Mg3H2Cl4 (100) [I4/mmm], 10.9 Å film | GGA-PBEsol | E_vac − E_VBM 7.38 eV
TaMo2CrN4 [P-6m2], neutral tantalum vacancy (VTa), 32-atom cell, from the pure elements | AM05 (remark: doubtful: it includes the strain energy of another functional's geometry) | formation energy 3.40 eV
YScTa2O8 [P2] | SevenNet-0 (machine-learned potential) | K_0 144 GPa
Cs2InBiBr4Cl2 [I4/mmm] | r²SCAN (remark: doubtful: it includes the strain energy of another functional's geometry) | mixing enthalpy with respect to Fm-3m Cs2InBiCl6 and Fm-3m Cs2InBiBr6 1.497 meV/atom
alpha-TiPt (100), 4.6 Å film | PET-MAD-S 1.6 (machine-learned potential) | surface energy γ 1.76 J/m²
TiPt8 [I4/mmm], nickel substituting for platinum (NiPt) (next to 11 Pt and 1 Ti), 6.25% Ni | GGA-PBEsol | lattice parameter a 8.264 Å | c lattice constant 3.866 Å | doped-site bond distance d_avg, averaged over the 12 nearest neighbours 2.734 Å | ΔV_atom/V_atom -1.452 %
β-cuprous chloride (11-20), 3.8 Å film | PW91 | surface energy γ 0.12 J/m²
PdSeS [P2_12_12_1] | GGA-PBEsol | lattice parameter a 5.605 Å | b lattice parameter 5.711 Å | c lattice constant 7.496 Å | volumetric mass density 6.020 g cm⁻³ | average nearest-neighbor distance ⟨d_NN⟩ 2.280 Å | shortest interatomic distance d_min 2.258 Å
ThSc3As4 [Pm-3m] | r²SCAN | DOS within ~0.4 eV of E_F 0.261 states/eV per atom | highest zone-center phonon frequency of the computed cell 247.2 cm^-1 | mixing enthalpy with respect to Fm-3m ThAs and Fm-3m ScAs 84.75 meV/atom
Hf2GeSiO8 [C2/m] | r²SCAN | lattice parameter a 9.145 Å | b lattice parameter 5.995 Å | c lattice constant 4.588 Å | volumetric mass density 7.735 g cm⁻³ | average nearest-neighbor distance ⟨d_NN⟩ 1.865 Å | β (conventional cell) 91.31 degrees
HfSnO4 (110) [I4_1/amd], 9.6 Å film | PBE0@PBE | theoretical E_g (direct) 4.349 eV
Ag2CO3 (silver(I) carbonate) [P2_1/m], (001) facet, 14.8 Å film | GGA-PBEsol | E_vac − E_VBM 6.20 eV